Calculated properties

* monoclinic C₄H₈CuN₂O₄ (P2₁/c): r²SCAN+rVV10 shifted to the HSE06 gap photon energy hν at the 1 per micron onset of direct absorption 4.16 eV, computed onset energy in excess of the band gap Eg 0.12 eV, photon energy hν at the 10 per micron onset of direct absorption 5.51 eV, α_direct at λ = 589 nm 0.00 per μm, photovoltaic efficiency limit of a 0.5 μm film from direct optical transitions 0.0 %
* orthorhombic LiPa₂TaO₈ (Cmmm): r²SCAN shifted to the HSE06 gap photon energy hν at the 1 per micron onset of direct absorption 4.75 eV, computed onset energy in excess of the band gap Eg 0.26 eV, photon energy hν at the 10 per micron onset of direct absorption 5.14 eV, α_direct at λ = 589 nm 0.00 per μm, photovoltaic efficiency limit of a 0.5 μm film from direct optical transitions 0.0 %
* rhombohedral ordered In₀.₅Al₀.₅F₃ (R-3): r²SCAN shifted to the HSE06 gap photon energy hν at the 1 per micron onset of direct absorption 8.09 eV, computed onset energy in excess of the band gap Eg 0.35 eV, photon energy hν at the 10 per micron onset of direct absorption 8.44 eV, α_direct at λ = 589 nm 0.00 per μm, photovoltaic efficiency limit of a 0.5 μm film from direct optical transitions 0.0 %
* monoclinic ZnAl₂VO₆ (C2/c): r²SCAN+U shifted to the HSE06 gap photon energy hν at the 1 per micron onset of direct absorption 2.94 eV, computed onset energy in excess of the band gap Eg 0.02 eV, photon energy hν at the 10 per micron onset of direct absorption 4.92 eV, α_direct at λ = 589 nm 0.00 per μm, photovoltaic efficiency limit of a 0.5 μm film from direct optical transitions 4.2 %
* CsAgSrCl4 (P21/m): r²SCAN+rVV10 shifted to the HSE06 gap photon energy hν at the 1 per micron onset of direct absorption 5.09 eV, computed onset energy in excess of the band gap Eg 0.36 eV, photon energy hν at the 10 per micron onset of direct absorption 6.33 eV, α_direct at λ = 589 nm 0.00 per μm, photovoltaic efficiency limit of a 0.5 μm film from direct optical transitions 0.0 %
* orthorhombic BiN₂F₅ (Immm): r²SCAN+rVV10 shifted to the HSE06 gap photon energy hν at the 1 per micron onset of direct absorption 4.77 eV, computed onset energy in excess of the band gap Eg 0.35 eV, photon energy hν at the 10 per micron onset of direct absorption 5.17 eV, α_direct at λ = 589 nm 0.00 per μm, photovoltaic efficiency limit of a 0.5 μm film from direct optical transitions 0.0 %
* K3Ce2YS6 (C2/m): r²SCAN+rVV10 shifted to the HSE06 gap photon energy hν at the 1 per micron onset of direct absorption 3.00 eV, computed onset energy in excess of the band gap Eg 0.07 eV, photon energy hν at the 10 per micron onset of direct absorption 5.46 eV, α_direct at λ = 589 nm 0.00 per μm, photovoltaic efficiency limit of a 0.5 μm film from direct optical transitions 4.0 %
* triclinic C₁₄H₁₅BrN₂O (P-1): r²SCAN+rVV10 shifted to the HSE06 gap photon energy hν at the 1 per micron onset of direct absorption 4.19 eV, computed onset energy in excess of the band gap Eg 0.04 eV, photon energy hν at the 10 per micron onset of direct absorption 4.19 eV, α_direct at λ = 589 nm 0.00 per μm, photovoltaic efficiency limit of a 0.5 μm film from direct optical transitions 0.0 %
* C24H20CuN14O6 (P-1): r²SCAN+rVV10 shifted to the HSE06 gap photon energy hν at the 1 per micron onset of direct absorption 4.32 eV, computed onset energy in excess of the band gap Eg 0.79 eV, photon energy hν at the 10 per micron onset of direct absorption 4.76 eV, α_direct at λ = 589 nm 0.00 per μm, photovoltaic efficiency limit of a 0.5 μm film from direct optical transitions 0.1 %
* rhombohedral BaSn₄(PO₄)₆ (R-3): r²SCAN shifted to the HSE06 gap photon energy hν at the 1 per micron onset of direct absorption 6.52 eV, computed onset energy in excess of the band gap Eg 0.79 eV, photon energy hν at the 10 per micron onset of direct absorption 7.02 eV, α_direct at λ = 589 nm 0.00 per μm, photovoltaic efficiency limit of a 0.5 μm film from direct optical transitions 0.0 %
* monoclinic RbCaMnCl₅ (C2/c): r²SCAN+U+rVV10 shifted to the HSE06 gap photon energy hν at the 1 per micron onset of direct absorption 5.89 eV, computed onset energy in excess of the band gap Eg 0.22 eV, photon energy hν at the 10 per micron onset of direct absorption 6.75 eV, α_direct at λ = 589 nm 0.00 per μm, photovoltaic efficiency limit of a 0.5 μm film from direct optical transitions 0.0 %
* fergusonite TmNbO₄: r²SCAN shifted to the HSE06 gap (remark: 4f levels left out) photon energy hν at the 1 per micron onset of direct absorption 5.44 eV, computed onset energy in excess of the band gap Eg 0.21 eV, photon energy hν at the 10 per micron onset of direct absorption 5.67 eV, α_direct at λ = 589 nm 0.00 per μm, photovoltaic efficiency limit of a 0.5 μm film from direct optical transitions 0.0 %
* orthorhombic KTbCr₂O₈ (P2₁2₁2₁): r²SCAN shifted to the HSE06 gap (remark: 4f levels left out) photon energy hν at the 1 per micron onset of direct absorption 4.16 eV, computed onset energy in excess of the band gap Eg 0.03 eV, photon energy hν at the 10 per micron onset of direct absorption 4.24 eV, α_direct at λ = 589 nm 0.00 per μm, photovoltaic efficiency limit of a 0.5 μm film from direct optical transitions 0.0 %
* NaBeInBr4 (P21/m): r²SCAN+rVV10 shifted to the HSE06 gap photon energy hν at the 1 per micron onset of direct absorption 4.52 eV, computed onset energy in excess of the band gap Eg 0.53 eV, photon energy hν at the 10 per micron onset of direct absorption 4.58 eV, α_direct at λ = 589 nm 0.00 per μm, photovoltaic efficiency limit of a 0.5 μm film from direct optical transitions 0.0 %
* tetragonal Sr₄CaCr₂O₆S₂ (P-4m2): r²SCAN shifted to the HSE06 gap photon energy hν at the 1 per micron onset of direct absorption 3.46 eV, computed onset energy in excess of the band gap Eg 0.16 eV, photon energy hν at the 10 per micron onset of direct absorption 5.15 eV, α_direct at λ = 589 nm 0.00 per μm, photovoltaic efficiency limit of a 0.5 μm film from direct optical transitions 1.4 %
* orthorhombic EuF₃: r²SCAN shifted to the HSE06 gap photon energy hν at the 1 per micron onset of direct absorption 5.01 eV, computed onset energy in excess of the band gap Eg 0.03 eV, photon energy hν at the 10 per micron onset of direct absorption 5.07 eV, α_direct at λ = 589 nm 0.00 per μm, photovoltaic efficiency limit of a 0.5 μm film from direct optical transitions 0.0 %
* CsZnRhF6 (Imma): r²SCAN shifted to the HSE06 gap photon energy hν at the 1 per micron onset of direct absorption 3.81 eV, computed onset energy in excess of the band gap Eg 0.24 eV, photon energy hν at the 10 per micron onset of direct absorption 4.16 eV, α_direct at λ = 589 nm 0.00 per μm, photovoltaic efficiency limit of a 0.5 μm film from direct optical transitions 0.3 %
* monoclinic Cs₂LaAcO₄ (P2/m): r²SCAN shifted to the HSE06 gap photon energy hν at the 1 per micron onset of direct absorption 4.11 eV, computed onset energy in excess of the band gap Eg 0.44 eV, photon energy hν at the 10 per micron onset of direct absorption 5.58 eV, α_direct at λ = 589 nm 0.00 per μm, photovoltaic efficiency limit of a 0.5 μm film from direct optical transitions 0.1 %
* tetragonal RbAcF₄ (P4/mmm): r²SCAN shifted to the HSE06 gap photon energy hν at the 1 per micron onset of direct absorption 8.61 eV, computed onset energy in excess of the band gap Eg 0.22 eV, photon energy hν at the 10 per micron onset of direct absorption 9.49 eV, α_direct at λ = 589 nm 0.00 per μm, photovoltaic efficiency limit of a 0.5 μm film from direct optical transitions 0.0 %
* KCdICl2 (Cmcm): r²SCAN+rVV10 shifted to the HSE06 gap photon energy hν at the 1 per micron onset of direct absorption 3.95 eV, computed onset energy in excess of the band gap Eg 0.30 eV, photon energy hν at the 10 per micron onset of direct absorption 4.32 eV, α_direct at λ = 589 nm 0.00 per μm, photovoltaic efficiency limit of a 0.5 μm film from direct optical transitions 0.1 %
* ZrMo2O8 (P-31c): r²SCAN+rVV10 shifted to the HSE06 gap photon energy hν at the 1 per micron onset of direct absorption 4.60 eV, computed onset energy in excess of the band gap Eg 0.11 eV, photon energy hν at the 10 per micron onset of direct absorption 4.98 eV, α_direct at λ = 589 nm 0.00 per μm, photovoltaic efficiency limit of a 0.5 μm film from direct optical transitions 0.0 %
* monoclinic CaTa₂O₆ (C2/m): r²SCAN shifted to the HSE06 gap photon energy hν at the 1 per micron onset of direct absorption 6.24 eV, computed onset energy in excess of the band gap Eg 0.37 eV, photon energy hν at the 10 per micron onset of direct absorption 6.59 eV, α_direct at λ = 589 nm 0.00 per μm, photovoltaic efficiency limit of a 0.5 μm film from direct optical transitions 0.0 %
* orthorhombic K₂PbGeO₄ (Pmn2₁): r²SCAN shifted to the HSE06 gap photon energy hν at the 1 per micron onset of direct absorption 4.42 eV, computed onset energy in excess of the band gap Eg 0.01 eV, photon energy hν at the 10 per micron onset of direct absorption 4.62 eV, α_direct at λ = 589 nm 0.00 per μm, photovoltaic efficiency limit of a 0.5 μm film from direct optical transitions 0.0 %
* monoclinic Ba₆Co₇F₂₆ (Cm): r²SCAN+U shifted to the HSE06 gap photon energy hν at the 1 per micron onset of direct absorption 6.22 eV, computed onset energy in excess of the band gap Eg 1.46 eV, photon energy hν at the 10 per micron onset of direct absorption 7.43 eV, α_direct at λ = 589 nm 0.00 per μm, photovoltaic efficiency limit of a 0.5 μm film from direct optical transitions 0.0 %